Computed values

Zr5Sn6Se16 [Cm]; rev-vdW-DF2; magnetization M 0.00 μ_B/atom
monoclinic CuPt2 [C2/m, no. 12]; r2SCAN+rVV10; mean atomic volume 14.0 Å^3/atom
CuV2O6 [Pbam]; r2SCAN+U+rVV10; bulk modulus B 50 GPa
monoclinic Au8Ge7P9 [Pc, no. 7]; r2SCAN; formation energy from the elements -0.14 eV atom⁻¹
cubic BaGeNaO6Ta (110) [F-43m, no. 216]; r2SCAN; E_vac − E_VBM 6.40 eV
cubic Bi12CaSr3 [Im-3m, no. 229]; r2SCAN+rVV10; formation energy from the elements -0.49 eV atom⁻¹
tetragonal AlFe4Si3Th4 (001) [P4mm, no. 99]; RPBE (remark: on the first side of (001), next to Th); dissociative adsorption barrier of gas-phase N2 (RPBE) 0.33 eV
monoclinic F6Na3Sc (10-1); r2SCAN+rVV10; E_vac − E_VBM 8.45 eV
cubic K3O4V [P2_13, no. 198]; r2SCAN; self-trapping energy E_ST for electrons 1.23 eV; depth of the electron polaron state below the conduction band minimum 2.59 eV; E_ST (electron localised on a metal or metalloid) 1.23 eV
CuAg14Sn [Pmmm]; r2SCAN; magnetization M 0.00 μ_B/atom
rhombohedral Ag4As3BCa4S12 [R3, no. 146]; r2SCAN; mean atomic volume 25.4 Å^3/atom
rhombohedral BSe [R3m, no. 160]; HSE06; computed bandgap 2.63 eV
tetragonal Ca24O32PdSn3 (102) [P4mm, no. 99]; r2SCAN (remark: perhaps lowered by a distortion); surface energy σ 1.18 J/m2
Fe2WO6 [Pbcn]; r2SCAN+U; computed smallest valence-to-conduction band separation at the same k-point 2.04 eV
triclinic Li8O6Ta [P-1, no. 2]; r2SCAN; ρ_calc 4.27 g/cm³; decomposition energy (negative if stable) 91 meV per atom; cohesion energy 4.69 eV atom⁻¹
triclinic Ge34Sb5 [P-1, no. 2]; r2SCAN+rVV10; mean atomic volume 24.1 Å^3/atom
tetragonal F3H4MgN [I4/mcm, no. 140]; r2SCAN; magnetization M 0.00 μ_B/atom
tetragonal Ga2Mg29Te32 [P-42m, no. 111], silver at an interstitial site; r2SCAN+rVV10; effective volume of one added silver atom 19.1 Å^3; ΔM_tot of the cell on adding one Ag atom 0.77 Bohr magnetons
cubic Rh3Y4 (110) [I-43d, no. 220]; r2SCAN (remark: perhaps lowered by a distortion); surface energy σ 1.23 J/m2
rhombohedral MgRu7Ti6 (01-12) [R-3, no. 148]; r2SCAN; surface energy σ 2.90 J/m2
hexagonal Mo3N6Zr [P6_3/mcm, no. 193]; r2SCAN; bulk modulus B 300 GPa
cubic Be13Ra [Fm-3c, no. 226]; r2SCAN; ρ_calc 3.67 g/cm³; decomposition energy (negative if stable) 122 meV per atom; cohesion energy 3.51 eV atom⁻¹; N(E_F) 0.11 per eV per atom
orthorhombic HfLuO6Ta (201) [P2_12_12_1, no. 19], against: GaAs; band alignment (HSE06, as a correction to r2SCAN) (remark: about 0.8 eV more on a face of like energy); HSE06 valence band offset (hole barrier) from GaAs 2.19 eV
monoclinic CdCu4Mg3P4 [Pm, no. 6]; HSEsol; formation energy from the elements -0.42 eV atom⁻¹